First-principles data

4H-SiC [P63mc], Ga on Si's site next to S on C's site, 4H polytype, charge 0, spin 1/2, on the hexagonal site of C and the hexagonal site of Si, about C1 symmetry, nucleus: Si with 3 C at 1.83 to 1.84 Å and 1 S at 2.19 Å, with the most spin by DD-PBE0 on HSE06 geometries (remark: may not be the lowest state of this charge; the cell is far too small for this state; sensitive to the k-mesh; the isotropic part lacks core polarization) -> isotropic ²⁹Si hyperfine parameter A_iso -23.9 MHz, anisotropic ²⁹Si hyperfine constant b (A∥ = a + 2b) -13.1 MHz
diamond cubic Si [Fd-3m], Zn on Si's site next to interstitial Ni, charge -1, spin 1/2, about Cs symmetry, nucleus: Si with 4 Si at 2.33 to 2.36 Å, 4.52 Å from the atom with the most spin, mean of 2 alike by PBEsol on HSE06 geometries (remark: the isotropic part lacks core polarization) -> isotropic ²⁹Si hyperfine parameter A_iso -24.4 MHz, anisotropic ²⁹Si hyperfine constant b (A∥ = a + 2b) -3.16 MHz
beta-Si3N4 [P63/m], Al on Si's site next to Hf on Si's site, charge 0, spin 1/2, about Cs symmetry, nucleus: Si with 4 N at 1.69 to 1.77 Å, 3.39 Å from the atom with the most spin, mean of 2 alike by HSE06 hybrid DFT (remark: the isotropic part lacks core polarization) -> isotropic ²⁹Si hyperfine parameter A_iso 4.68 MHz, anisotropic ²⁹Si hyperfine constant b (A∥ = a + 2b) -0.49 MHz
zinc blende Si0.5Ge0.5, Sn–H defect pair (Sn_Ge–H_i), an ordered alloy, charge 0, spin 1/2, about C3v symmetry, nucleus: Si with 4 Ge at 2.40 to 2.41 Å and 1 H at 2.53 Å, 5.93 Å from the atom with the most spin, mean of 3 alike by HSE06 hybrid DFT (remark: this charge is never the stable one; sensitive to the k-mesh; the isotropic part lacks core polarization) -> isotropic ²⁹Si hyperfine parameter A_iso -1.05 MHz, anisotropic ²⁹Si hyperfine constant b (A∥ = a + 2b) -3.42 MHz